Simulation summary

hexagonal PdNiGe [P-62m, #189], (10-10)-oriented surface, film thickness 5.4 Å
functional: r2SCAN+rVV10
calculated band gap: 0.00 eV

tetragonal ThZn₄ [I4/mmm, #139], (100)-oriented surface, film thickness 8.4 Å
functional: HSEsol
calculated band gap: 0.00 eV

rhombohedral InNbO₃ [R-3, #148]
functional: mBEEF
calculated band gap: 0.72 eV

VPd3Cu2, (101) film, about 13 Å thick ({301} on the underlying tetragonal axes), with Au for the outermost Cu
functional: mBEEF
calculated band gap: 0.00 eV

tetragonal ordered Ta₁.₅Nb₀.₅Mo [P4/mmm, #123], (110)-oriented surface, film thickness 6.8 Å
functional: r2SCAN+SOC
calculated band gap: 0.00 eV

tetragonal BaAu₂InSn [P4/nmm, #129]
functional: GGA-PBEsol
calculated band gap: 0.00 eV

Mg5Ni [P4/mmm]
functional: HISS
calculated band gap: 0.00 eV

cubic CuZnBi [F-43m, #216], (110)-oriented surface, film thickness 6.6 Å
functional: HSE06 hybrid DFT
calculated band gap: 0.00 eV

tetragonal CaZnGe₂N₄ [I-4, #82]
functional: HSE06 hybrid DFT
calculated band gap: 3.13 eV

rhombohedral HgSbAs [R3m, #160]
functional: HSE06 hybrid DFT
calculated band gap: 0.00 eV

Pd2AuSn4 [R-3m], (10-11) surface, 7.5 Å film
functional: r2SCAN meta-GGA
calculated band gap: 0.00 eV

monoclinic In₂S₅ [C2/m, #12]
functional: DFT-LDA
calculated band gap: 0.87 eV

monoclinic Ca₄O₃F₂ [C2/m, #12], (001)-oriented surface, film thickness 14.3 Å
functional: HSE06 hybrid DFT
calculated band gap: 5.15 eV

orthorhombic AuSn [Pnma, #62]
functional: HSE06 hybrid DFT
calculated band gap: 0.00 eV
experimental value: AuSn (B8_1, P63/mmc): band gap 0 eV (a metal, no gap)

monoclinic HgS (mercury sulfide) [C2, #5]
functional: HSE06+D3(BJ)
calculated band gap: 2.05 eV
experimental value: HgS (cinnabar (alpha), P3121): band gap 2.1 eV (direct)

tetragonal Mg₂HfZn₃ [P4/mmm, #123], (110)-oriented surface, film thickness 8.9 Å
functional: HSE06 hybrid DFT
calculated band gap: 0.00 eV